Calculated properties

Within PBEsol on HSE06 geometries, substitutional Ge on the N site (Ge_N) in w-AlN (charge +1, spin 1, about Cs symmetry, nucleus: Al with 3 N at 1.86 to 1.88 Å and 1 Ge at 2.28 Å, 2.28 Å from the atom with the most spin) is found to have a Voronoi spin population of the atom of 0.059 electrons.
Within BEEF-vdW on rev-vdW-DF2 geometries, an ordered monolayer of the thiol C11H24OS (R-SH → RS* + ½ H2, R = 11-hydroxyundecyl) on bare Mo(110) substrate (4.09 molecules/nm², 2 per cell) (remark: this kind of calculation missed its lab check; such changes were mostly too negative) is found to have a coating-induced work function change of -2.92 eV.
Within r2SCAN, a C–C defect pair (C_Si–C_O) in alpha-quartz SiO₂ in P3₂21, trigonal (charge +2, C1 symmetry, local vibrational mode: the 2nd highest of 4, mainly a stretch of O-C) is found to have a mode kinetic energy fraction on the second of the defect's two C atoms of 0.56, a normalized kinetic energy distribution (KED) weight in the mode for a neighboring O atom 1.25 Å away from the defect's C of 0.40 and an angle between the c axis and the displacement of the other of the two C atoms in the defect of 58 °.
La-for-Hf substitution in the amorphous HfO₂ layer of an Pt(111)-electrode stack (interface 2, a-HfO₂ side, 8.9 Å from the electrode's surface plane, site bonded to 7 O, 9.9×10¹³ /cm²) was studied in HSE06 (remark: one site in one model; the charge is unsure; run without spin), where its defect charge state with EF aligned to the electrode Fermi level equals -1 e.
an isolated pair of neutral Si and Cu atoms (lowest electronic state found, classical scattering by the repulsive part of the potential, Si striking Cu at rest, by laboratory energy) was studied in scalar-relativistic r2SCAN (remark: not checked against measurements), where its stopping cross section due to elastic nuclear collisions at 144 eV equals 174 eV Å², its stopping cross section due to elastic nuclear collisions at 433 eV equals 321 eV Å², its stopping cross section due to elastic nuclear collisions at 1442 eV equals 538 eV Å² and its stopping cross section due to elastic nuclear collisions at 4326 eV equals 751 eV Å².
Intact adsorbed EtCOOH on adsorbate-free Ir(111) (surface coverage 0.98 nm⁻²) was studied in r2SCAN on r2SCAN+rVV10 geometries, where its Φ (with adsorbate) equals 4.48 eV.
WF₆ on the fully Si–OH terminated 4H-SiC(0001) surface (coverage 1.02 × 10¹⁴ cm⁻², molecular state) was studied in RPBE-D3//r2SCAN+rVV10 (remark: not checked against measurements; an idealized termination), where its adsorption energy E_ads (negative = exothermic) equals -0.28 eV.
The reaction SiH4(g) → SiH3* + H* (dissociative adsorption) at the two atoms of one dimer (bare As and bare As) on clean GaAs(001)-c(4×4)β (the dimer is the middle one of its block, 1.28 nm² cell) was studied in RPBE//r2SCAN+rVV10 (remark: r2SCAN+rVV10 missed its lab check on barriers; other bonds change too), where its reverse activation barrier Ea(rev) equals 0.59 eV.
an added Ga atom in a-SiO₂ (energetically preferred site of each cell, arithmetic mean over cells) was studied in HSE06 on r2SCAN geometries (remark: not checked against measurements; a learned potential made the glass), where its trap level Et − Ev (+/3+) equals 1.25 eV and its trap level Et − Ev (0/+) equals 5.65 eV.
Within r2SCAN, copper substituted for silicon at the (110) twin boundary in MnP-structured NiSi (segregant areal density 2.94 nm^-2) is found to have a d_min(Cu-Si) of 2.37 Å, a d_min(Cu-Ni) of 2.44 Å, a Bader charge of the Cu solute of 0.01 e and an expansion normal to the boundary relative to the clean boundary of -0.08 Å.
Within r2SCAN+rVV10, the reaction O-H* + MoCl5 → O-MoCl4* + HCl at a full inhibitor layer of ethanol (bound by EtOH + OH* → C2H5O* + H2O; 3.4 per nm²), less one molecule per cell, on model native oxide of Mo: a-MoO₃, 4.1 OH nm⁻² (slab cell with a surface area of 1.46 nm²) (remark: not checked against measurements; one patch of a glass that a learned potential made; the separated products may be too high) is found to have an overall energy change of reaction from isolated reactants to isolated products of -0.75 eV.
the aqueous reaction of H₂O₂ with GeH₂(OH)-GeH₃ (a model cluster for germanium) that oxidizes the Ge–Ge bond (3 more waters included explicitly, 1 mol dm⁻³ etchant, oxidation proceeds stepwise) was studied in r2SCAN-D4/SMD//B3LYP-D4 (remark: this method missed its lab check; the change with temperature is unreliable; ωB97M-V's barriers for Ge and SiGe are far above those from measured etch rates), where its log₁₀(k_TST/s⁻¹) per bond (80 °C, [etchant] = 1 M) equals -4.0.
Within PBE0-D3(BJ), gaseous Mg(NCO)2 is found to have a dipole moment μ of 0.00 D, an E_HOMO of -8.35 eV, a computed frontier orbital energy gap of 6.67 eV, a zero-point vibrational correction of 70.8 kJ mol⁻¹, a standard molar entropy at 298 K of 342 J/(mol K) and a harmonic ν̃ of the most intense IR band of 2352 cm^-1.
Within TASK, an O vacancy with added N near the interface of amorphous HfO2 on amorphous InGa3Zn2O8 (6.3 Å into the amorphous InGa3Zn2O8 from interface 1) (remark: one site in one model; shallow levels aren't counted) is found to have a stable defect charge at EF − EV = 0, with EV that of a-InGa₃Zn₂O₈ of 1 e and a defect charge state with the Fermi level at the conduction band edge of amorphous InGa₃Zn₂O₈ of -1 e.
Within r2SCAN, the Σ3 (111)[1-10] symmetric tilt grain boundary in fluorite CoSi2 (remark: not checked against measurements; may include another fault beside the boundary; a lower structure may exist) is found to have a grain boundary formation energy of 0.920 J/m^2 and a grain boundary excess volume per unit area of -0.10 Å.
the gas-phase reaction B(OH) → B + OH was studied in PBE0-D3(BJ), where its B-O bond distance to the departing ligand in the reactant complex equals 1.296 Å, its total bond order to the leaving ligand (Wiberg-Mayer analysis) equals 1.50, its relaxed force constant of the dissociating bond equals 758 N/m, its Σq_Bader over the atoms of the leaving ligand, reactant state equals -0.86 e and its De (frozen fragment geometries) equals 656 kJ mol⁻¹.
Within optB88-vdW//r2SCAN+rVV10, the reaction Hf(NEtMe)4 → Hf(NEtMe)3* + NEtMe* (Hf(NEtMe)4 = tetrakis(ethylmethylamido)hafnium) at a full inhibitor layer of butanal (bound by butanal → C4H7O* + ½ H2; 3.8 per nm²) on clean ruthenium (0001) surface (slab cell with a surface area of 1.57 nm²) (remark: not checked against measurements; from a constrained structure, not a true saddle; the inhibitors move aside, over an unknown barrier) is found to have an ETS relative to the separated reactants of 1.62 eV, an activation energy from the adsorbed state of 2.66 eV and a transition-state destabilization by the inhibitor (positive if raised), inhibited minus uninhibited surface at their respective best sites of 3.93 eV.
Within ωB97M-V/SMD//B3LYP-D4, the aqueous oxidation of the Si-H bond of Si(NH2)3-H (a cluster model of hydrogen-rich nitride or polysilazane) by HO2⁻ (3 more waters included explicitly, 1 mol dm⁻³ etchant, oxidation proceeds stepwise) (remark: this method missed its lab check; probably too high, as this functional overestimates saddles with a long O-O bond) is found to have a TS2 free energy relative to the sum of the isolated reactants (H-O forms as Si-H and O-O break with H transfer, T = 25 °C) of 69.2 kJ mol⁻¹.
An O atom (bonded to 2 In and 2 Zn at 1.99 to 2.28 Å) in amorphous In-Ga-Zn oxide (In:Ga:Zn = 1:3:6) (defect-free, quenched sample 2) was studied in r2SCAN (remark: such values missed their lab check; a learned potential made the glass), where its nuclear quadrupole coupling constant C_Q of ¹⁷O equals 1.61 MHz and its quadrupole asymmetry parameter η equals 0.45.
Within scalar-relativistic PBE0, a neutral As atom interacting with a neutral Sn atom in vacuum (lowest-energy spin-unrestricted solution found) (remark: unlike r2SCAN's) is found to have a net number of unpaired electrons at 0.4 Å of 3 and a net number of unpaired electrons at 0.5 Å of 1.
an isolated slab with 8 metal-atom layers built from bulk P42/nmc Hf₀.₅Zr₀.₅O₂ in the (112) orientation (Miller indices referred to a 3.6 × 3.6 × 5.2 Å cell, alternating Hf and Zr planes, 5 H₂O adsorbed per 37 Å² cell on each surface) was studied in one-shot HSE06 on r2SCAN+rVV10 orbitals and geometries (remark: not checked against measurements; the film left that phase as it relaxed, and what it became depends on the search; some molecules are loosely bound and turn easily; sensitive to the arrangement of H; the k-mesh can miss a band edge), where its E_vac − E_VBM averaged over both surfaces equals 6.56 eV, its electron affinity referenced to the mean vacuum level of the two surfaces equals 0.60 eV and its computed band-gap energy (counting any surface states) equals 6.0 eV.
Within r2SCAN + spin-orbit coupling, L21 Ni₂VGa (cell and coordinates from the r²SCAN meta-GGA) (remark: the lattice has imaginary phonons at 295 K in one or more functionals) is found to have an average Fermi velocity of 2.94 ×10⁵ m/s.
Within ωB97M-V with measured sublimation enthalpies and rev-vdW-DF2's formation energy of the solid, the reaction Sc(MeCp)3(g) + 3 [Al(CH3)2Cl]2(g) → Al3Sc(s) + 3 Al(CH3)Cl2(g) + 9/2 cyclo[C(CH2)CHCHCHCH](g) + 21/2 H2(g) (remark: this method missed its lab check) is found to have a reaction enthalpy ΔH at T = 298 K of 15.86 eV.
Within r2SCAN, H segregant at the coincidence interface between Mo(110) and β-Si₃N₄(0001) (substitutional on Mo (2.0 Å from the interface plane, one solute per 1.05 nm²), 15:2 commensurate cells, misorientation 19.5°, Si₃N₄ strains 3.6% and 1.5%) (remark: not checked against measurements; an idealized interface, with no sites tried inside the Si3N4; the solute relaxes over 1 Å off that site) is found to have a segregation energy with respect to the interstitial solute in bulk Mo (negative if bound) of 0.00 eV.
Within r2SCAN+rVV10, wurtzite ZnO with Ca on 8.33% of the cation sites ((0001) film at -2% biaxial strain, one quasi-random Zn44Ca4O48 cell) (remark: this method missed its lab check) is found to have a high-frequency dielectric constant perpendicular to the c axis of 4.18 and an electronic contribution-only relative permittivity ε∞,33, 3 ∥ c of 4.32.
CH₃CH on the (0001) surface of cobalt was studied in r2SCAN+rVV10//rev-vdW-DF2 (remark: the same calculation in rev-vdW-DF2 missed its lab check), where its E_f (vs. CH₄(g), H₂(g)) equals 1.69 eV.
Within r2SCAN ΔSCF on r2SCAN+rVV10 geometries, a C atom (in CO; bonded to O, and to Si of the surface) of reacted W(CO)6 (split into C5O5W (on Si) and CO (on Si)) on clean Si(100)-p(2×2) with buckled dimers (surface coverage 0.85 nm⁻²) (remark: its lab check passed, but had no case like this; other products may be lower; less sure, as electrons probably drifted into a level that the hole pulls down) is found to have a C 1s BE (vs. E_vac of the adsorbate-free surface, one-point calibration to experiment) of 291.74 eV.
the gas-phase ion-pair formation e⁻ + InMe2(CF3) → InMe(CF3)⁺ + CH3⁻ + e⁻ was studied in ωB97M-V//ωB97X-D3(BJ) (remark: not checked against measurements), where its thermochemical threshold Eth(0 K) equals 9.48 eV.
The band of the antisymmetric C-H stretch of CH3 bonded to N (mixed with the symmetric C-H stretch of CH3 bonded to C; the lower in wavenumber of 2 such; 2 modes per cell) at the reacting site after the step Hf(NEtMe)4 → Hf(NEtMe)3* + NEtMe* on pristine (0001) face of beta-Si₃N₄ (A_cell = 1.5 nm²) was studied in r2SCAN+rVV10 (remark: such values missed their lab check in r2SCAN+rVV10; the product may have lower forms), where its intensity-weighted centroid of the harmonic frequencies equals 3000 cm^-1, its 0→1 transition wavenumber (Morse oscillator estimate) equals 2865 cm^-1 and its ω_harm (D in place of H) equals 2220 cm^-1.
Within transition-state theory on optB88-vdW//r2SCAN+rVV10, the reaction MoOCl4 → MoOCl3* + Cl* at a full inhibitor layer of butylphosphonic acid (bound by BuPO3H2 → PC4H10O3* + ½ H2; 5.6 per nm²), less one molecule per cell, on clean (100)-oriented TiN surface (1.78 nm² periodic slab, gas held at 10 Pa) (remark: not checked against measurements; a product has no bond to the surface, and might desorb; each molecule is taken to wait as the bound ion; from a constrained structure, not a true saddle; its electronic state is in doubt; the adsorbed precursor is ionized, so this holds only at about one per cell; the product can fall back, so it assumes a further step that takes 1 s; with estimated vibrations) is found to have a log10 of the site-normalised net rate (s⁻¹) at 250 °C, parallel reactions not considered of -0.1, a log10 of the site-normalised net rate (s⁻¹) at 400 °C, parallel reactions not considered of -0.8 and a log10 of the site-normalised net rate (s⁻¹) at 550 °C, parallel reactions not considered of -3.1.
Within r2SCAN + transition-state theory with a kT/h prefactor, V_O near the HfSiO₄/Si(001) interface (0.4 Å into the amorphous HfSiO4 from interface 1, the upper (001) face of Si against HfSiO4, total charge +1, reaction: H in the O vacancy → the vacancy + H on a nearby anion) (remark: one path at one site in one model; the products have a lower arrangement; not checked against measurements) is found to have a log10 of the ZPE-corrected reverse rate constant in s⁻¹ at 125 °C of 10.4 and a log10 of the ZPE-corrected reverse rate constant in s⁻¹ at 400 °C of 11.6.
HfO₂ in the antipolar Pbca structure with a cation-site Ti doping level of 6.25% (εxx = εyy = -2% referred to the polar phase's (001) plane, this phase's own lowest-energy orientation, one SQS realization, Hf₃₀Ti₂O₆₄) was studied in r2SCAN+rVV10 (remark: not checked against measurements), where its computed band-gap energy (counting any defect levels) equals 3.4 eV.